First-principles data

| formula | symmetry | theory | remark | ΔH_mix relative to Sr₄AsBiO (I4mm) and Ba₄AsBiO (I4mm) [meV atom⁻¹] |
|---|---|---|---|---|
| AsBa₂BiOSr₂ | Imm2 | WC | doubtful: it includes the strain energy of another functional's geometry | 8.789 |